Computed values

Calculations on Ba2Pb4(OH)2S5 (C2) (wavelength: 589) with HSE06 with independent particles, at long wavelengths yield a static refractive index (HSE06, independent-particle approximation) of 2.81 and a Δn(ω→0) (IPA on HSE06 bands) of 0.045.